Simulation summary

HISS predicts that Pt5NiGeSi2 (Amm2) has an electronic density of states near the Fermi level (within about 0.2 eV) of 0.144 states/eV per atom.

rMS-RPBEl gives Mg$_{5}$Pt$_{3}$(101) (I4/mcm, tetragonal) (11.7 Å thick film) (remark: doubtful) an electronic density of states near the Fermi level (within about 0.2 eV) of 0.425 states/eV per atom.

PBEsol+D3 gives a (110)-oriented slab of CaHg (ca. 10 Å thick, outermost mercury exchanged for magnesium) an electronic density of states near the Fermi level (within about 0.2 eV) of 0.804 states/eV per atom.

SevenNet-0 (machine-learned potential) gives SrRuP(100) (P4/nmm, tetragonal) (6.0 Å thick film) an E$_{surf}$ of 0.8 J/m².

DFT-PBEsol gives a neutral O vacancy (site 3 of 4) in monazite-type CaSO$_{4}$ (P2$_{1}$/c, monoclinic) (24-atom simulation cell, with respect to the elemental phases) a formation energy of 2.8 eV.

r2SCAN+D3(BJ)-ATM gives neutral interstitial Ag in Au$_{2}$Ag (Cmcm, orthorhombic) (36-site supercell) (remark: doubtful) an electronic density of states near the Fermi level (within about 0.4 eV) of 0.252 states/eV per atom.

DFT-r2SCAN gives a neutral Ti vacancy (site 1 of 3) in Ti$_{5}$WRu$_{4}$ (P4/mmm, tetragonal) (40-site supercell) an electronic density of states near the Fermi level (within about 0.4 eV) of 0.569 states/eV per atom.

OFR2 gives a Sr-on-Ba substitution (Sr_Ba) (6-fold site) in Ba₈AuN₂ (barium gold nitride) (C2/m) (x_Sr = 4.17%) an electronic density of states near the Fermi level (within about 0.4 eV) of 0.897 states/eV per atom.

DFT-r2SCAN predicts that Sn substituting for Bi (8-fold site) in RuBi$_{2}$O$_{6}$ (C2/m, monoclinic) (1 of 8 replaced) has an electronic density of states near the Fermi level (within about 0.4 eV) of 0.327 states/eV per atom.

r2SCAN+D3(BJ) gives a neutral Ga-on-Al antisite (3-fold site) in Ga5Al2N5P2 (P1) (28-atom cell) a calculated max. energy gap near E$_{F}$ of 0.336 eV and a calculated energy gap between occupied and unoccupied states of 0.336 eV.

DFT-r2SCAN gives a neutral Ga-on-Ge antisite in Y$_{8}$GaGe$_{3}$Te$_{4}$ (R$\bar{3}$m, rhombohedral) (32-atom simulation cell, with respect to the elemental phases) a formation energy of 1.3 eV.

DFT-r2SCAN predicts that Ti$_{2}$CoCu (Fm$\bar{3}$m, cubic) has a lattice parameter a of 6.002 Å.